{"compound": "aqueous oxidation of the Si-H bond of SiF3-H by peracetic acid with HF", "system": "microsolvated with 3 more H2O, 1 mol/L etchant, pre-formed etchant complex, alternative route, oxidation in several steps", "method": "ωB97M-V/SMD//B3LYP-D4", "remark": "this method missed its lab check; probably too high, as this functional overestimates saddles with a long O-O bond", "activation free energy at 25 °C (largest rise from the reactants or any earlier minimum) [kJ mol⁻¹]": 79.8}
{"compound": "bare rutile TiO2(110)", "system": "ordered monolayer of the thiol C6H5F9S (R-SH → RS* + H*, R = 1H,1H,2H,2H-perfluorohexyl, H* on a surface anion), 2.09 molecules per nm², 2 per cell", "method": "rev-vdW-DF2", "remark": "this kind of calculation missed its lab check; sensitive to the slab's thickness; such changes were mostly too negative", "ΔΦ (vacuum level shift, no band bending) [eV]": 0.11}
{"compound": "ZnO in the NaCl (B1) structure with 2.08% silicon on the metal sites and compensating metal vacancies on 2.08% of them", "system": "σ = 0, single SQS configuration, Zn46SiO48", "method": "r2SCAN meta-GGA", "remark": "not checked against measurements", "a-axis lattice parameter [Å]": 4.259}
{"compound": "Ni", "space_group": "Fm-3m", "system": "free-standing 0.61 nm diameter [110] nanowire, 7 atoms per repeat, 300 K, current along the wire", "method": "DFT (PBEsol)", "remark": "not checked against measurements", "conductance in the ballistic limit (Fermi energy shifted by -0.2 eV) [G₀]": 7.14, "conductance in the ballistic limit (Fermi energy shifted by -0.1 eV) [G₀]": 7.63, "conductance in the ballistic limit (Fermi energy shifted by +0.1 eV) [G₀]": 8.40, "conductance in the ballistic limit (Fermi energy shifted by +0.2 eV) [G₀]": 6.81}
{"compound": "bare β-Ga2O3(010) slab", "system": "etch step PF3(g) → F (on 2 Ga) + PF2 (on 1 Ga and 1 O), with the surface's Ga-O parted (PF3 breaking its P-F bond), cell area 1.37 nm²", "method": "HSE06-D3(BJ)//r2SCAN+rVV10", "remark": "not checked against measurements; the surface is metastable, as it has a lower form", "product energy relative to the separated reactants [eV]": -3.00}
{"compound": "additional copper atom in the amorphous La2Si2O7 matrix", "system": "in charge state +1, mean value across supercells", "method": "r2SCAN meta-GGA", "remark": "not checked against measurements; a learned potential made the glass", "E_m (10 Å, from lowest-energy site) [eV]": 1.46}
{"compound": "amorphous gallium-zinc oxide (1:2 Ga:Zn)", "system": "Ga atom (bonded to 4 O; 3.99 Å from the defect) at an O vacancy holding two H (charge +2; as one H on metal and a hydroxyl; the missing O was bonded to 2 Ga and 1 Zn; nearest metals Ga at 1.9 Å, Ga at 1.9 Å, Ga at 2.9 Å, Zn at 3.0 Å and Zn at 3.3 Å)", "method": "r2SCAN meta-GGA", "remark": "such values missed their lab check; a learned potential made the glass", "⁷¹Ga quadrupolar coupling constant C_Q [MHz]": -16.2, "asymmetry η_Q of the quadrupole coupling tensor": 0.86}
{"compound": "HF2⁻ attack on a GeH2(SiH3)-SiH3 cluster representing SiGe with Ge–Si bond rupture in aqueous medium", "system": "reactants plus 4 explicit H2O, etchant conc. 1 M, direct non-adduct route", "method": "ωB97M-V/SMD//B3LYP-D4", "remark": "this method missed its lab check", "reactant complex (RC) electronic energy relative to infinitely separated reactants [kJ mol⁻¹]": -21.0, "transition-state electronic energy relative to separated reactants, Ge-F bond making, Ge-Si scission and H transfer [kJ mol⁻¹]": 114.2, "ΔE_elec of the product complex vs. separated reactants [kJ mol⁻¹]": -27.6}
{"compound": "HfZrO4", "space_group": "Pc", "system": "nearest-neighbor La_Hf–Y_Zr pair, polar orthorhombic phase, Hf and Zr in alternate (001) planes, charge -1, spin 1/2, about C1 symmetry, nucleus: O with 2 Hf at 2.13 to 2.20 Å, 1 Zr at 2.27 Å and 1 O at 2.28 Å, with the most spin", "method": "r2SCAN on HSE06 geometries", "remark": "this charge is never the stable one; the defect's images may have set the spin's place; in a test radical the isotropic part was over 25% off the all-electron value", "a_iso(¹⁷O) [MHz]": -80.3, "uniaxial hyperfine constant b of the oxygen-17 nucleus (A∥ = a + 2b) [MHz]": -80.4}
{"compound": "monoclinic ZrO2", "system": "point defect Pd_Zr, charge -3, spin 1/2, about C1 symmetry, nucleus: O with 2 Zr at 1.96 to 2.05 Å and 1 Pd at 2.16 Å, 2.16 Å from the atom with the most spin", "method": "r2SCAN on HSE06 geometries", "remark": "in a test radical the isotropic part was over 25% off the all-electron value", "a_iso(¹⁷O) [MHz]": -55.8, "uniaxial hyperfine constant b of the oxygen-17 nucleus (A∥ = a + 2b) [MHz]": -8.12}
{"compound": "substitutional Zn at a top-layer Al site of the Al-terminated NiAl(100) surface", "method": "rev-vdW-DF2", "remark": "this method missed its lab check on pure metals", "segregation energy ΔE_seg referenced to a like site 5.7 Å beneath the surface (negative values favour this site) [eV]": -0.67}
{"compound": "InAlP2", "space_group": "P-4m2", "system": "point defect Sn_P", "method": "r2SCAN meta-GGA", "tin Bader net charge at a total defect charge of +2 [e]": -0.50, "tin Bader net charge at a total defect charge of +1 [e]": -0.86, "tin Bader net charge at a total defect charge of 0 [e]": -1.07, "tin Bader net charge at a total defect charge of -1 [e]": -1.22}
{"compound": "F on O's site in amorphous In-Zn oxide (In:Zn = 1:2)", "method": "HISS", "remark": "a learned potential made the glass; not checked against measurements; a lower hop is often missed; one hop doesn't show how mobile it is", "σ_site of the lowest single-jump barrier for F migration, charge +1 [eV]": 0.75}
{"compound": "an extra Ca atom in amorphous Al3O3N", "system": "charge 0, mean over cells' lowest sites", "method": "r2SCAN meta-GGA", "remark": "not checked against measurements; a learned potential made the glass", "insertion energy relative to bulk Ca [eV]": 0.03, "solution energy referenced to the isolated Ca atom [eV]": -2.08}
{"compound": "gaseous SnMe3(NC4H8)", "system": "name: trimethyl(pyrrolidino)tin", "method": "binary-encounter-Bethe (BEB) theory on G0W0 levels//ωB97X-D3(BJ)", "remark": "not checked against measurements", "incident electron energy at maximum ionization cross section [eV]": 69}
{"compound": "diamond cubic Si", "space_group": "Fd-3m", "system": "Au on Si's site next to C on Si's site, in its lowest form at each charge", "method": "r2SCAN meta-GGA", "lowest of the three principal elastic dipole components, charge +1, Fermi level pinned to the VBM (positive = lattice dilation) [eV]": -19.8, "middle principal elastic dipole moment at charge +1, Fermi level at VBM (sign convention: positive expands the crystal) [eV]": -19.8, "largest principal value of the elastic dipole tensor in charge state +1 with the Fermi level at the VBM (positive for lattice expansion) [eV]": 0.3}
{"compound": "tetragonal α-cristobalite SiO2(101), 2.4 OSiMe3 nm⁻² plus 2.4 OH nm⁻²", "system": "reaction O-H* + WF6 → O-WF5* + HF (first ligand exchange), cell area 1.63 nm²", "method": "r2SCAN+rVV10", "vacuum-aligned highest occupied eigenvalue of the initial slab [eV]": -6.86, "slab ε_LUMO referenced to the vacuum level (before reaction) [eV]": -0.95, "outward dipole change Δμ per cell (TS − initial surface) [e Å]": -0.30}
{"compound": "gas-phase ligand exchange ScCp2Cl + Al(CH3)3 → Sc(CH3)Cp2 + Al(CH3)2Cl", "method": "collision-limit rate theory on r2SCAN-D4//ωB97X-D3(BJ)", "remark": "not checked against measurements; no saddle was found, and the real rate may be far lower", "log10 of the upper-bound bimolecular rate constant in cm³/(molecule·s) at 100 °C (high-pressure limit)": -18.2, "log10 of the upper-bound bimolecular rate constant in cm³/(molecule·s) at 200 °C (high-pressure limit)": -16.2, "log10 of the upper-bound bimolecular rate constant in cm³/(molecule·s) at 300 °C (high-pressure limit)": -14.9, "log10 of the upper-bound bimolecular rate constant in cm³/(molecule·s) at 400 °C (high-pressure limit)": -14.0}
{"compound": "Mo-site-doped 2H-MoS2 (P63/mmc) with an atomic ratio Zr/(Mo + Zr) of 2% (3.7×10²⁰ cm⁻³)", "system": "bulk layered material, ordered neutral dopants, lattice constants fixed at pristine r2SCAN+rVV10 values, SOC neglected", "method": "LAK on r2SCAN+rVV10 geometries", "remark": "not checked against measurements; its carriers just fill a band of the ordered array, and might be free in a random alloy", "theoretical minimum filled-to-empty band gap E_gap of the doped material across the Brillouin-zone sampling points [eV]": 0.175}
{"compound": "Si-N bond cleavage in Si(OH)3-NHSi(OH)3 (silicon nitride cluster model) by HO2⁻ in water, O-O bond of HO2⁻ retained", "system": "3 added explicit waters, c(etchant) = 1 mol/L, along the associative path", "method": "ωB97M-V/SMD//B3LYP-D4", "remark": "this method missed its lab check", "ΔE_elec of the product complex vs. separated reactants [kJ mol⁻¹]": -113.2}
{"compound": "amorphous indium-gallium oxide (2:1 In:Ga)", "system": "15 O atoms (those within 4 Å of the defect) at an O vacancy (charge 0; the missing O was bonded to 4 In; nearest metals In at 1.7 Å, In at 1.9 Å, In at 2.3 Å, In at 2.4 Å and Ga at 3.5 Å)", "method": "r2SCAN meta-GGA", "remark": "not checked against measurements; a learned potential made the glass; it may ionize in a larger cell", "average defect-induced change in the initial-state O 1s binding energy of the same atoms [eV]": 0.13}
{"compound": "single germanium vacancy near the boundary between SiO2 and (110) Si0.75Ge0.25 pseudomorphically strained to silicon", "system": "2.8 Å into the Si0.75Ge0.25 from interface 1, at a site bonded to 4 Si, Fermi level at the VBM of Si0.75Ge0.25, against Ge", "method": "r2SCAN meta-GGA", "remark": "one site in one model; the defect moves or rebonds away from this site; its rebonding leaves an atom further out short of a bond; not converged with the cell's size; not checked against measurements", "ΔH_f (q = -3) [eV]": 5.12}
{"compound": "MoPt2-type WPt2", "method": "DFT (PBEsol)", "remark": "not checked against measurements", "electron-phonon coupling strength λ": 0.423, "electron–phonon transport coupling parameter λ_tr for current along a": 0.533, "λ_tr (∥ b)": 0.415, "transport electron-phonon coupling strength λ_tr for current along c": 0.451, "logarithmic average phonon frequency ω_log [meV]": 15.4}
{"compound": "near-interface O dangling-bond defect (O bonded to two Al) with additional H in a-Al2O3/monolayer MoS2", "system": "1.3 Å from interface 1 on the amorphous Al2O3 side", "method": "r2SCAN+rVV10", "remark": "one site in one model; this method missed its lab check", "O-H bond length, charge state 0 [Å]": 0.970, "oxygen–hydrogen harmonic stretching wavenumber, charge state 0 [cm-1]": 3600, "anharmonic O–H stretch-mode frequency at charge state 0 [cm-1]": 3363, "harmonic O-D stretch wavenumber at charge state 0 [cm-1]": 2621, "anharmonic O–D stretching-mode wavenumber (q = 0) [cm-1]": 2495}
{"compound": "wurtzite AlN", "space_group": "P63mc", "system": "C on N's site next to Zr on Al's site, charge -1, spin 1/2, about Cs symmetry, nucleus: Zr with 4 N at 2.09 to 2.78 Å and 1 C at 2.14 Å, part of the defect and with the most spin", "method": "PBEsol on HSE06 geometries", "spin-up minus spin-down electron count in the atom's Voronoi cell [electrons]": 0.374}
{"compound": "IrO2", "space_group": "P42/mnm", "system": "diffusion of interstitial N, kick-out configuration with N in place of O at the energy minimum, taken at the highest saddle for 3D migration, with 2 O and 2 Ir around N", "method": "r2SCAN meta-GGA", "ħω of N (softer of two modes perpendicular to the path, fixed host) [meV]": 63, "energy ħω of the higher of the two N modes transverse to the diffusion path (frozen lattice) [meV]": 78}
{"compound": "a-In–Ga–Zn–O with cation ratio In:Ga:Zn = 3:1:1", "system": "Ga atom (bonded to 4 O; 3.16 Å from the defect) at an O vacancy (charge 0; the missing O was bonded to 2 In, 1 Ga and 1 Zn; nearest metals Ga at 1.4 Å, In at 2.0 Å, In at 2.2 Å, Zn at 2.6 Å and Ga at 3.2 Å)", "method": "HSE06 on r2SCAN geometries", "remark": "such values missed their lab check; a learned potential made the glass; it may ionize in a larger cell", "⁷¹Ga quadrupolar coupling constant C_Q [MHz]": -12.9}
{"compound": "hexagonal La2O3(0001) with no adsorbed species", "system": "reaction LaCl3(NH3)2* + 3 H* (on O) → La vacancy holding 3 H + LaCl3(NH3)2(g) at a top La atom (originally bonded to 6 O), 1.20 nm² supercell", "method": "r2SCAN+rVV10", "remark": "not checked against measurements; a state may be metastable", "desorption energy of the volatile etch product [eV]": 4.21}
{"compound": "reaction of Hf(CH3O)4 with CH3SH to form Hf(CH3O)3(CH3S) and CH3OH in the gas phase", "method": "transition-state theory with Eckart tunneling on PW6B95-D3(BJ)//ωB97X-D3(BJ)", "remark": "the same calculation in ωB97M-V missed its lab check on rates", "log10 k at 100 °C (high-pressure limit, k in cm³ molecule⁻¹ s⁻¹)": -17.3, "log10 k at 200 °C (high-pressure limit, k in cm³ molecule⁻¹ s⁻¹)": -16.6, "log10 k at 300 °C (high-pressure limit, k in cm³ molecule⁻¹ s⁻¹)": -16.1, "log10 k at 400 °C (high-pressure limit, k in cm³ molecule⁻¹ s⁻¹)": -15.7}
{"compound": "Mo((CH3)3CN)2(CH3NCH2)(N(CH3)2) adsorbed on Mo/Si-terminated tetragonal MoSi2(110)", "method": "optB88-vdW//rev-vdW-DF2", "remark": "the same calculation in rev-vdW-DF2 missed its lab check", "E_f (vs. Mo(s), CH4(g), NH3(g), H2(g)) [eV]": 7.23}
{"compound": "amorphous indium-gallium oxide (1:5 In:Ga)", "system": "O atom (bonded to 3 Ga; 2.23 Å from the defect) at an O vacancy holding one H (charge -1; as H on metal; the missing O was bonded to 1 In and 2 Ga; nearest metals Ga at 1.6 Å, In at 1.7 Å, Ga at 2.2 Å, Ga at 3.3 Å and In at 3.4 Å)", "method": "r2SCAN meta-GGA", "remark": "such values missed their lab check; a learned potential made the glass; metals trap two of the electrons, and in HSE06 such forms are almost never as stable as charge +1; includes a lasting rearrangement of the glass", "electric quadrupole coupling constant C_Q of the O-17 nucleus [MHz]": 4.71, "asymmetry η_Q of the quadrupole coupling tensor": 0.43}
{"compound": "Si vacancy with added 2 H near the interface of HfO2 on Si(001)", "system": "interface 1 (HfO2 on the upper Si(001) face), 3.1 Å into the Si", "method": "HISS", "remark": "one site in one model; a metastable level in HSE06; the passivant doesn't stay bonded at the defect; includes a wider rearrangement of the stack; its rebonding leaves an atom further out short of a bond; its depth differs with its charge; the same calculation in HSE06 missed its lab check", "energy of the +4/+3 charge transition level above the valence-band maximum of silicon [eV]": 0.66}